Computed values

ScNiC<sub>2</sub> (100) surface (P4/nmm), 8.3 Å film by HSE06 (remark: doubtful: it includes the strain energy of another functional's geometry) -> surface energy γ 2.1 J/m²
perovskite GdNiO<sub>3</sub> (100) surface (Pnma), 10.9 Å film by MACE-MPA-0 (machine-learned potential) -> surface energy γ 1.4 J/m²
Ni4AgAl5 (P4/mmm), (110) surface, 8.1 Å film by HSE03 (remark: doubtful: it includes the strain energy of another functional's geometry) -> surface energy γ 1.5 J/m²
NbV<sub>2</sub> (10-10) surface (P6<sub>3</sub>/mmc), 8.7 Å film by HSE12s (remark: doubtful: it includes the strain energy of another functional's geometry) -> surface energy γ 2.9 J/m²
Cr2O3 (Immm), (010) surface, 5.8 Å film by MACE-MPA-0 (machine-learned potential) (remark: not the ground state) -> surface energy γ 1.3 J/m²
ZrZn3 (P63/mmc), (0001) surface, 8.6 Å film by HISS (remark: doubtful: it includes the strain energy of another functional's geometry) -> surface energy γ 1.6 J/m²
AgAl (001) surface (P2<sub>1</sub>/m), 6.6 Å film by r2SCAN -> surface energy γ 0.9 J/m²
Ta<sub>3</sub>NbV (010) surface (C2/m), 4.5 Å film by HSE06 (remark: doubtful: it includes the strain energy of another functional's geometry) -> surface energy γ 2.5 J/m²
AuSb (11-20) surface (R-3m), 8.2 Å film by PBEsol -> surface energy γ 0.6 J/m²
La<sub>2</sub>NiCuGe<sub>2</sub> (11-20) surface (P-6m2), 4.2 Å film by SevenNet-l3i5 (machine-learned potential) -> surface energy γ 1.1 J/m²
Mg2Cd3SeTe4 (R3m), (11-20) surface, 9.0 Å film by MACE-MPA-0 (machine-learned potential) -> surface energy γ 0.2 J/m²
Pt<sub>5</sub>NiGe<sub>3</sub> (010) surface (Amm2), 17.3 Å film by PET-OMat-S (machine-learned potential) -> surface energy γ 1.1 J/m²
YbBr<sub>2</sub> (010) surface (Pnnm), 10.1 Å film by r2SCAN+D4 (remark: doubtful: it includes the strain energy of another functional's geometry) -> surface energy γ 0.4 J/m²
Ti<sub>2</sub>WRu (110) surface (P4/mmm), 10.9 Å film by MS0 (remark: doubtful: it includes the strain energy of another functional's geometry) -> surface energy γ 2.9 J/m²
Ca<sub>3</sub>Pd<sub>2</sub>Sn<sub>3</sub> (010) surface (C2/m), 11.5 Å film by AM05 (remark: doubtful: it includes the strain energy of another functional's geometry) -> surface energy γ 1.2 J/m²
Hf3Ir2CuAl3 (P-62m), (10-10) surface, 12.4 Å film by r2SCAN -> surface energy γ 2.3 J/m²
RhSn<sub>4</sub> (101) surface (P4/nbm), 8.5 Å film by HSE06 (remark: doubtful: it includes the strain energy of another functional's geometry) -> surface energy γ 0.7 J/m²
Y<sub>3</sub>Au<sub>2</sub>Zn (110) surface (P4/mmm), 7.5 Å film by PBEsol -> surface energy γ 1.2 J/m²
SrHN (I4mm), (110) surface, 10.6 Å film by optB88-vdW -> surface energy γ 0.4 J/m²
Ti<sub>8</sub>N<sub>3</sub>O<sub>2</sub> (110) surface (C2/m), 5.0 Å film by LDA (remark: doubtful: it includes the strain energy of another functional's geometry) -> surface energy γ 2.6 J/m²
BaTiO<sub>3</sub> (001) surface (C2/c), 11.9 Å film by TM (remark: doubtful: it includes the strain energy of another functional's geometry) -> surface energy γ 0.6 J/m²
PdCo<sub>3</sub>SiGe<sub>3</sub> (010) surface (Cm), 5.4 Å film by HSE12s (remark: doubtful: it includes the strain energy of another functional's geometry) -> surface energy γ 1.5 J/m²
ScPdCu (100) surface (Cmcm), 8.5 Å film by PBEsol -> surface energy γ 1.6 J/m²
Pt<sub>3</sub>Ni (110) surface (Pmmm), 4.4 Å film by EAM (force field) -> surface energy γ 2.3 J/m²
Zr<sub>2</sub>S (11-20) surface (P-3m1), 7.0 Å film by PBEsol -> surface energy γ 1.8 J/m²
BaAgCrTe<sub>3</sub> (001) surface (P2<sub>1</sub>/m), 9.5 Å film by r2SCAN (remark: doubtful: it includes the strain energy of another functional's geometry) -> surface energy γ 0.3 J/m²
Y<sub>3</sub>PtPd<sub>2</sub>In<sub>3</sub> (10-10) surface (P-62m), 19.7 Å film by HSE06 (remark: doubtful: it includes the strain energy of another functional's geometry) -> surface energy γ 1.3 J/m²
Hf6GaP2 (P-62m), (10-10) surface, 6.2 Å film by HISS (remark: doubtful: it includes the strain energy of another functional's geometry) -> surface energy γ 2.0 J/m²
RbRuF<sub>6</sub> (11-20) surface (R-3m), 7.8 Å film by PBEsol -> surface energy γ 0.1 J/m²
Au (0001) surface (R-3m), 4.8 Å film by HSE06 (remark: doubtful: it includes the strain energy of another functional's geometry) -> surface energy γ 0.7 J/m²; vs experimental value: Au (Fm-3m): mean surface energy = 1.41 J/m² (at melting point, in vacuum, zero creep)
Pt<sub>3</sub>Pd (0001) surface (P6<sub>3</sub>/mmc), 4.6 Å film by PBEsol -> surface energy γ 1.6 J/m²
ScBiS2 (C2/c), (010) surface, 9.1 Å film by r2SCAN -> surface energy γ 0.7 J/m²